At the LAK + Landauer transport level, H at the Σ5 (310)[001] symmetric tilt grain boundary of Rh (fcc) (interstitial, 1.09 solute atoms per nm²) (remark: the same calculation in r2SCAN missed its lab check on pure metals' clean boundaries; may not be converged) shows a solute-induced increase in specific grain boundary resistance of 0.006 fΩ m², a specific resistance (resistance × area) of 0.509 fΩ m², an average electron reflection coefficient of 54.8 % and a G/A (Landauer) of 1.076 ×10¹⁵ S/m².
According to PBEsol + Landauer transport, the CsCl-type RuAl Σ3 (112)[1-10] symmetric tilt boundary with Cu replacing Al (1.15 solute atoms per nm²) (remark: the same calculation in r2SCAN missed its lab check on pure metals' clean boundaries; a lower, rearranged form isn't counted; may not be converged) has a solute-induced increase in specific grain boundary resistance of 0.063 fΩ m², a specific resistance (resistance × area) of 0.685 fΩ m², an average electron reflection coefficient of 48.3 % and a G/A (Landauer) of 0.7051 ×10¹⁵ S/m².
At the LAK + Landauer transport level, titanium at a Σ7 (321)[-111] symmetrical tilt grain boundary in face-centered cubic copper (substituting for Cu, 4.18 solute atoms per nm²) (remark: the same calculation in r2SCAN missed its lab check on pure metals' clean boundaries; the solute changed the boundary's structure; may not be converged) shows a solute-induced increase in specific grain boundary resistance of 0.376 fΩ m², a specific resistance (resistance × area) of 0.538 fΩ m², an average electron reflection coefficient of 38.1 % and a G/A (Landauer) of 0.7068 ×10¹⁵ S/m².
At the r²SCAN + Landauer transport level, W solute at the bcc Mo Σ3 (110) twist boundary (substituting for Mo, 1.19 solute atoms per nm²) (remark: this method missed its lab check on pure metals' clean boundaries; the solute hardly binds there; the solute's site lies off the boundary plane; may not be converged) shows a solute-induced increase in specific grain boundary resistance of 0.008 fΩ m², a specific resistance (resistance × area) of 0.768 fΩ m², an average electron reflection coefficient of 47.0 % and a G/A (Landauer) of 0.6128 ×10¹⁵ S/m².
According to PBEsol + Landauer transport, B at the (11-21)[1-100] symmetric tilt grain boundary in hcp Ru (interstitial, 1.19 solute atoms per nm²) (remark: the same calculation in r2SCAN missed its lab check on pure metals' clean boundaries; may not be converged) has a solute-induced increase in specific grain boundary resistance of 0.076 fΩ m², a specific resistance (resistance × area) of 0.473 fΩ m², an average electron reflection coefficient of 42.5 % and a G/A (Landauer) of 0.8974 ×10¹⁵ S/m².
According to PBEsol + Landauer transport, Co substituting for Ni at the Σ3 (112)[1-10] symmetric tilt grain boundary in CsCl-type NiAl (4.98 solute atoms per nm²) (remark: the same calculation in r2SCAN missed its lab check on pure metals' clean boundaries; the solute hardly binds there; the solute's site lies off the boundary plane; what a magnetic solute adds depends strongly on the functional; the functionals differ on the solute's moment; may not be converged; its magnetic state is unsure) has a solute-induced increase in specific grain boundary resistance of 0.185 fΩ m², a specific resistance (resistance × area) of 0.466 fΩ m², an average electron reflection coefficient of 32.9 % and a G/A (Landauer) of 0.7057 ×10¹⁵ S/m².
At the PBEsol + Landauer transport level, chlorine at a coherent Σ3 (111)[1-10] twin boundary in face-centered cubic iridium (substituting for Ir, 1.3 solute atoms per nm²) (remark: the same calculation in r2SCAN missed its lab check on pure metals' clean boundaries; may not be converged) shows a solute-induced increase in specific grain boundary resistance of 0.102 fΩ m², a specific resistance (resistance × area) of 0.198 fΩ m², an average electron reflection coefficient of 27.5 % and a G/A (Landauer) of 1.388 ×10¹⁵ S/m².
At the r²SCAN + Landauer transport level, substitutional Mg (on Si) at the (011) twin interface in Strukturbericht C54 TiSi2 (0.88 solute atoms per nm², with a the shortest axis and c the longest) (remark: this method missed its lab check on pure metals' clean boundaries; the solute hardly binds there; the solute's site lies off the boundary plane; may not be converged) shows a solute-induced increase in specific grain boundary resistance of 0.15 fΩ m², a specific resistance (resistance × area) of 0.977 fΩ m², an average electron reflection coefficient of 37.4 % and a G/A (Landauer) of 0.3829 ×10¹⁵ S/m².
At the LAK + Landauer transport level, Al substituting for Sc at the Σ5 (310)[001] symmetric tilt grain boundary in L12 Al3Sc (1.89 solute atoms per nm²) (remark: the same calculation in r2SCAN missed its lab check on pure metals' clean boundaries; may not be converged) shows a solute-induced increase in specific grain boundary resistance of -0.090 fΩ m², a specific resistance (resistance × area) of 1.72 fΩ m², an average electron reflection coefficient of 49.8 % and a G/A (Landauer) of 0.2894 ×10¹⁵ S/m².
At the r²SCAN + Landauer transport level, substitutional Al (Ni site) at the (110) twin boundary of NiSi in the MnP structure (1.47 solute atoms per nm²) (remark: this method missed its lab check on pure metals' clean boundaries; may not be converged) shows a solute-induced increase in specific grain boundary resistance of 0.030 fΩ m², a specific resistance (resistance × area) of 1.20 fΩ m², an average electron reflection coefficient of 42.1 % and a G/A (Landauer) of 0.3509 ×10¹⁵ S/m².
At the PBEsol + Landauer transport level, the Σ11 (113) symmetric tilt grain boundary about the [1-10] axis in fluorite CoSi2, with Cl substituting for Si (2.13 solute atoms per nm²) (remark: the same calculation in r2SCAN missed its lab check on pure metals' clean boundaries; may not be converged) shows a solute-induced increase in specific grain boundary resistance of 0.16 fΩ m², a specific resistance (resistance × area) of 2.03 fΩ m², an average electron reflection coefficient of 62.2 % and a G/A (Landauer) of 0.3059 ×10¹⁵ S/m².
At the LAK + Landauer transport level, Co solutes at the symmetric Σ3 (111)[1-10] tilt boundary in bcc W (interstitial, 2.87 solute atoms per nm²) (remark: the same calculation in r2SCAN missed its lab check on pure metals' clean boundaries; may not be converged) shows a solute-induced increase in specific grain boundary resistance of -0.39 fΩ m², a specific resistance (resistance × area) of 1.29 fΩ m², an average electron reflection coefficient of 48.6 % and a G/A (Landauer) of 0.3783 ×10¹⁵ S/m².
According to LAK + Landauer transport, interstitial F at the (211) twin boundary in θ-CuAl2 (2.71 solute atoms per nm²) (remark: the same calculation in r2SCAN missed its lab check on pure metals' clean boundaries; may include another fault beside the boundary; may not be converged) has a solute-induced increase in specific grain boundary resistance of 0.091 fΩ m², a specific resistance (resistance × area) of 1.04 fΩ m², an average electron reflection coefficient of 49.2 % and a G/A (Landauer) of 0.4736 ×10¹⁵ S/m².